Simulation summary

orthorhombic Pt2GeSi (#26); WC (remark: doubtful: it includes the strain energy of another functional's geometry); ΔEf -0.6 eV per atom
δ-HfN; PBEsol (remark: doubtful: it includes the strain energy of another functional's geometry); ΔEf -1.9 eV per atom [experiment: formation enthalpy -1.91 eV/atom (B1, 298 K)]
monoclinic Cs2TiBrI2Cl3 (#8); LDA; ΔEf -1.8 eV per atom
orthorhombic InAl2N3 (#36); PBEsol; ΔEf -1.0 eV per atom
SiGe (C2/m); PET-OMat-S (machine-learned potential); ΔEf 0.0 eV per atom
orthorhombic ZnInAlO4 (#74); PBEsol; ΔEf -2.1 eV per atom
cubic NiIr3 (#221); rSCAN (remark: doubtful); ΔEf 0.1 eV per atom
rhombohedral In2GaAlSe6 (#146); r2SCAN; ΔEf -0.7 eV per atom
orthorhombic Cs4PF (#31); PBEsol; ΔEf -1.0 eV per atom
VMo3Te5S3 (Pm); PET-MAD-S 1.6 (machine-learned potential) (remark: doubtful: it includes the strain energy of another functional's geometry); ΔEf -0.5 eV per atom
orthorhombic Ti2Mo2CN3 (#44); MACE-MPA-0 (machine-learned potential); ΔEf -0.8 eV per atom
tetragonal Cs2CdCl3F (#107); PBE; ΔEf -1.8 eV per atom
FeAs4 (C2/c); PBEsol; ΔEf -0.1 eV per atom
Pb3Si2C3 (P3m1); r2SCAN (remark: doubtful: it includes the strain energy of another functional's geometry); ΔEf 0.5 eV per atom
monoclinic Si6Sn5Ge (#8); PBEsol; ΔEf 0.1 eV per atom
SnGeSe2 (P21/m), sheet, 1 layer; PBEsol (remark: doubtful: it includes the strain energy of another functional's geometry); ΔEf -0.3 eV per atom
orthorhombic CuSn4 (#68); MACE-MPA-0 (machine-learned potential); ΔEf 0.0 eV per atom
hexagonal SnGe (#186); PBEsol; ΔEf 0.0 eV per atom
monoclinic In2ScAlN4 (#8); PBE; ΔEf -0.6 eV per atom
pyrite-type PdAs2; r2SCAN; ΔEf -0.4 eV per atom
trigonal In2BPSb2 (#156); PBE+D3(BJ) (remark: doubtful: it includes the strain energy of another functional's geometry); ΔEf 0.3 eV per atom
rock salt AgCl; LDA (remark: doubtful: it includes the strain energy of another functional's geometry); ΔEf -0.5 eV per atom [experiment: formation enthalpy -127.07 kJ/mol (chlorargyrite, 298.15 K)]
tetragonal Pb2Cd2Se3S (#139); MACE-MPA-0 (machine-learned potential); ΔEf -0.5 eV per atom
monoclinic Ca2Si2As2PBr3 (#8); LDA (remark: doubtful: it includes the strain energy of another functional's geometry); ΔEf -0.8 eV per atom